{"formula": "Hf2CuAl", "sg": "P4/mmm", "xc": "DFT-r2SCAN", "CIELAB lightness": 80, "a* coordinate in CIELAB color space": 3, "CIELAB yellow-blue coordinate b*": 5, "metric chroma C*ab": 6}
{"formula": "BaSr3Au4", "sg": "Im-3m", "xc": "DFT-r2SCAN", "CIELAB lightness": 72, "a* coordinate in CIELAB color space": -5, "CIELAB yellow-blue coordinate b*": 38, "metric chroma C*ab": 38}
{"formula": "ScIrPtZn", "sg": "F-43m", "xc": "DFT-r2SCAN", "CIELAB lightness": 79, "a* coordinate in CIELAB color space": 3, "CIELAB yellow-blue coordinate b*": 9, "metric chroma C*ab": 10}
{"formula": "MgPdAl", "sg": "Imma", "xc": "DFT-r2SCAN", "CIELAB lightness": 82, "a* coordinate in CIELAB color space": 0.00, "CIELAB yellow-blue coordinate b*": 4, "metric chroma C*ab": 4}